{"compound": "SiMe2(NMe2)2 adsorbed on hydroxylated wurtzite ZnO(0001), with 5.6 bridging OH per nm²", "system": "coverage 0.92 per nm², intact", "method": "r2SCAN+rVV10", "remark": "the slab has an unscreened polarization field; a bond of the surface opens", "net Bader charge on the adsorbate [e]": 0.19, "vacuum level shift on adsorption [eV]": 0.95}
{"compound": "Co", "space_group": "Fm-3m", "system": "Ar(i), ferromagnetic, another low site, Ar takes a site of Co and pushes that atom out, Ar next to 13 Co, host Co displaced off the lattice sites, 0.08 Å from the nearest ideal Co site", "method": "PBEsol on rescaled RPBE geometries", "remark": "not checked against measurements; the small cell strains the interstitial, raising its energy", "relative energy (above RPBE's most stable site, which has Ar next to 4 Co; without zero-point energy) [eV]": 0.45}
{"compound": "In on Hf's site near the interface of amorphous HfO2 on amorphous In3GaZn2O8", "system": "0.0 Å into the amorphous In3GaZn2O8 from interface 1, at a site bonded to 6 O", "method": "HSE", "remark": "one site in one model; a metastable level; the glass itself may hold the carrier; this method missed its lab check; includes rebonding", "vertical level above valence band of amorphous In3GaZn2O8 (charge 0 to -1) [eV]": 2.49, "relaxation energy after the vertical transition (charge 0 to -1) [eV]": 1.74, "mass-weighted displacement ΔQ between the charge states (0/-1) [amu^½ Å]": 5.6}
{"compound": "β-Si3N4(0001) with 6.0 NH2 and 6.0 NH per nm²", "system": "band of the Si-N stretch of NH2 bonded to Si (3 modes per cell) at the reacting site before the step N-H* + Hf(OMe)4 → N-Hf(OMe)3* + MeOH, 1.5 nm² cell", "method": "rev-vdW-DF2", "remark": "not checked against measurements", "infrared intensity (per cell, field normal to the surface) [km/mol]": 55}
{"compound": "GaN", "system": "V(Ga)–Sc(Ga) pair, charge -1, spin 1, about Cs symmetry, nucleus: Ga with 4 N at 1.85 to 1.98 Å, 3.31 Å from the atom with the most spin, mean of 2 alike", "method": "PBEsol on HSE06 geometries", "remark": "the isotropic part lacks core polarization", "isotropic ⁶⁹Ga hyperfine coupling a [MHz]": -10.9, "axial ⁶⁹Ga hyperfine coupling b (A∥ = a + 2b) [MHz]": -0.46}
{"compound": "amorphous Al2O3 layer on beta-Ga2O3(-201)", "system": "O atom (bonded to 1 H at 1.00 Å and 2 Al at 1.76 to 1.80 Å; bonded to the added H; 1.2 Å into the amorphous Al2O3 from the interface) at an O vacancy with added H (charge +3; 1.6 Å into the amorphous Al2O3 from the interface) in a stack", "method": "PBEsol ΔSCF on HSE06 geometries", "remark": "atoms' shifts narrowly missed their lab check; one small model of the interface; the glass has partly ordered; includes a wider rearrangement of the stack; atoms move off their sites; the passivant doesn't stay bonded at the defect", "core-level O 1s binding-energy shift (relative to the same atom without the defect) [eV]": 2.39, "initial-state part of the O 1s shift (relative to the same atom without the defect) [eV]": 1.80, "final-state (screening) part of the O 1s shift (relative to the same atom without the defect) [eV]": 0.59}
{"compound": "amorphous oxide of Ga and Zn in the atomic ratio 1:2", "system": "nearest metal to an H on metal at an O vacancy holding one H (charge +1)", "method": "r2SCAN ΔSCF", "remark": "not checked against measurements; a learned potential made the glass; without the cell's charged background, about 0.2 eV higher per unit of positive charge; some sites include a lasting rearrangement of the glass", "core-level Ga 2p binding-energy shift (relative to its element's mean in the defect-free film, mean over 16 sites where that is Ga) [eV]": 0.25, "core-level Ga 2p binding-energy shift (relative to its element's mean in the defect-free film, lowest of 16 sites where that is Ga) [eV]": -0.12, "core-level Ga 2p binding-energy shift (relative to its element's mean in the defect-free film, highest of 16 sites where that is Ga) [eV]": 0.65, "core-level Ga 2p binding-energy shift (relative to its element's mean in the defect-free film, mean over the 13 sites where it's bonded to 3 O and 1 H) [eV]": 0.25, "core-level Ga 2p binding-energy shift (relative to its element's mean in the defect-free film, mean over the 3 sites where it's bonded to 4 O and 1 H) [eV]": 0.22, "core-level Zn 2p binding-energy shift (relative to its element's mean in the defect-free film, mean over 5 sites where that is Zn) [eV]": 0.27}
{"compound": "hexagonal La2O3", "space_group": "P-3m1", "system": "Fe on La's site, charge 0, spin 5/2, about C3v symmetry, nucleus: La with 7 O at 2.33 to 2.74 Å, 3.36 Å from the atom with the most spin, mean of 3 alike", "method": "r2SCAN on HSE06 geometries", "remark": "hardly checked against measurements for such a metal; the isotropic part lacks core polarization", "isotropic ¹³⁹La hyperfine coupling a [MHz]": 6.54, "axial ¹³⁹La hyperfine coupling b (A∥ = a + 2b) [MHz]": 0.80}
{"compound": "bare Ti(0001)", "system": "ordered monolayer of the phosphonic acid C12H27O3P (R-PO(OH)2 → RPO3H* + ½ H2, R = dodecyl), 3.85 molecules per nm², 2 per cell", "method": "rev-vdW-DF2", "remark": "this kind of calculation missed its lab check; r2SCAN+rVV10's magnetism here may be an artefact; a packing that reacted further is lower, so the layer may not last; without spin, though the layer may be magnetic", "monolayer thickness (from the uncoated surface's top atom to the molecules', not counting H) [Å]": 13.6}
{"compound": "solution-phase (water) cleavage of Si-H in cluster SiH(GeH3)2-H representing SiGe, by H2O aided by NH3", "system": "3 further explicit waters, etchant at 1 mol/L, associative path", "method": "ωB97M-V/SMD//B3LYP-D4", "remark": "this method missed its lab check; the change with temperature is unreliable; rough, as its top isn't a saddle", "Gibbs energy barrier at 80 °C (largest rise from the reactants or any minimum reached first) [kJ/mol]": 113.7, "log10 of the Eyring rate per bond in s⁻¹ (80 °C, 1 mol/L of etchant)": -4.0}
{"compound": "amorphous InGaZnO4 with a low mass density of 5.24 g cm⁻³", "system": "O atom (bonded to 1 In, 1 Ga and 2 Zn; 3.93 Å from the defect) at interstitial H (charge +1; as a hydroxyl; nearest metals Zn at 2.5 Å, Zn at 2.6 Å, Ga at 3.3 Å, Zn at 3.4 Å and In at 3.4 Å)", "method": "HSE06 on r2SCAN geometries", "remark": "such values missed their lab check; a learned potential made the glass; includes a lasting rearrangement of the glass; the sign means little, as η is near 1", "quadrupole coupling C_Q of ¹⁷O [MHz]": -3.30}
{"compound": "adsorbate-free Si(111) (2×2) surface with adatoms and rest atoms", "system": "reacted ZrCl4 (split into Cl3Zr (on Si) and Cl (on Si)), coverage 0.65 per nm²", "method": "r2SCAN on r2SCAN+rVV10 geometries", "remark": "the real surface's full reconstruction is left out; other products may be lower", "shift of the vacuum level by the adsorbate (relative to the adsorbate-free surface) [eV]": 0.46}
{"compound": "Rh atom dissolved interstitially in amorphous Ga2O3", "system": "charge -1, Fermi level at mid-gap, mean over cells' lowest sites", "method": "PBEsol on r2SCAN geometries", "remark": "not checked against measurements; a learned potential made the glass; charge or spin leaves the guest in some cells; this method may prefer other sites", "solution energy (against bulk Rh) [eV]": 3.02, "solution energy (against a free Rh atom) [eV]": -3.65}
{"compound": "perovskite SrZrO3 with 1 Sc for Zr and 1 Ta for Zr in 8 formula units", "system": "lowest arrangement found, stress-free, space group P-1", "method": "r2SCAN+rVV10", "remark": "not checked against measurements", "calculated band gap [eV]": 3.8}
{"compound": "SiO2(101) (α-cristobalite, 4.9 single silanols/nm²)", "system": "band of the Si-O stretch of OH bonded to Hf and Si (one mode per cell) at the reacting site before the step O-HfCl3* + H2 → O-HfHCl2* + HCl (earlier: HfCl4 binds at O-H and loses Cl as HCl), 1.6 nm² cell", "method": "HSE06-D3(BJ)", "mean length of the stretching bonds [Å]": 1.672}
{"compound": "ferroelectric orthorhombic (Pca2_1) Hf0.5Zr0.5O2(111) sandwiched between short-circuited Pt(111) electrodes", "system": "6 cation planes thick, ordered alloy, fcc Pt strained to fit the film, abrupt single-domain model, polarization counted from cubic fluorite, with 1/2 O removed for each outermost cation at its top interface, polarized toward the top interface", "method": "TASK on r2SCAN+rVV10 geometries", "remark": "not checked against measurements; an electrode reconstructed", "out-of-plane electric field in the film (negative if it opposes the polarization) [MV/cm]": -2.0}
{"compound": "alpha-Al2O3", "system": "O(i)–Y(Al) pair, charge -1, spin 1/2, about C1 symmetry, nucleus: Y with 7 O at 2.09 to 2.30 Å, part of the defect, 3.87 Å from the atom with the most spin", "method": "HSE", "remark": "this charge is never the stable one", "net spin on the atom (in its Voronoi cell) [electrons]": 0.012, "net s spin on the atom (in its PAW sphere) [electrons]": 0.002, "net p spin on the atom (in its PAW sphere) [electrons]": 0.010, "net d spin on the atom (in its PAW sphere) [electrons]": 0.015, "net f spin on the atom (in its PAW sphere) [electrons]": 0.004}
{"compound": "an O vacancy near the interface of orthorhombic HfO2(100) on amorphous SiO2", "system": "3.0 Å into the orthorhombic HfO2 from interface 2, at a site bonded to 4 Hf", "method": "HSE", "remark": "one site in one model; the defect moves or rebonds away from this site; a nearby site is lower; a lower state of another sort isn't counted; this method missed its lab check", "transition level above valence band of orthorhombic HfO2 (+2/0) [eV]": 4.29, "transition level below conduction band of orthorhombic HfO2 (+2/0) [eV]": 1.74, "transition level above valence band of amorphous SiO2 (+2/0) [eV]": 4.70, "transition level below conduction band of amorphous SiO2 (+2/0) [eV]": 2.77}
{"compound": "monoclinic Ga2O3", "system": "Co(Ga), on the 4i site with 6 O neighbours at a mean 2.00 Å", "method": "HSE", "remark": "this method missed its lab check on levels", "emission width at 300 K (electron capture at charge +1) [eV]": 0.59}
{"compound": "baddeleyite-type HfO2", "system": "Cu(i)–La(Hf) pair, net spin 1 μB at charge -1 and 0 μB at charge -2", "method": "r²SCAN", "remark": "one charge is never the lowest (negative U)", "mass-weighted displacement ΔQ between the charge states (-1/-2) [amu^½ Å]": 2.71, "largest displacement of an atom between the charge states (-1/-2) [Å]": 0.18}
{"compound": "the gas-phase protolysis InCp + CH3SH → In(CH3S) + CpH", "method": "PW6B95-D3(BJ)//ωB97X-D3(BJ)", "reaction enthalpy at 298 K [kJ/mol]": 54.0}
{"compound": "Si/Ti co-substituted Pca2₁ ZrO2 (Si on 3.12% of cation sites, Ti on 3.12% of cation sites)", "system": "stress-free, one quasi-random Zr30SiTiO64 cell, uniform polarization reversal with oxygen crossing the cation planes, through Pbcm", "method": "LDA", "remark": "not checked against measurements; the polar phase is strongly distorted", "switching barrier [meV per formula unit]": 128.7, "energy of the reversed state relative to the start, with the dopants left in place [meV per formula unit]": -1.5, "spontaneous polarization (half the charge switched along c) [μC/cm²]": 77.1}
{"compound": "the reaction CH2NH* → CH2N* + H* on Al/Ru-terminated RuAl(110)", "method": "optB88-vdW//rev-vdW-DF2", "remark": "not checked against measurements", "reaction energy (each species adsorbed separately) [eV]": -0.61}
{"compound": "reaction CoH(PF3)4* + H* → Co(PF3)4* + H2* on Si-terminated CoSi2(111) precovered with 8.1 H per nm²", "system": "1.49 nm² cell", "method": "optB88-vdW//rev-vdW-DF2", "remark": "the same calculation in rev-vdW-DF2 missed its lab check on clean surfaces' barriers; the layer has a lower arrangement that the search missed; the clean surface's cell may differ in width; the clean surface's value is doubtful; further bonds break past the saddle", "energy of the transition state less that on the clean surface, both relative to the gas [eV]": -0.76}